Calculated properties

1. PbSiP2 [No. 156], (0001) in-plane biaxial strain of -0.8%: PBE+D3 strain energy per atom 1.359 meV atom⁻¹, average of the two in-plane principal stresses (tension taken as positive) -1.055 GPa
2. InAlSb2 [Cm]: r2SCAN mean density of states in a window of roughly ±0.2 eV centred on EF 0.405 states/eV per atom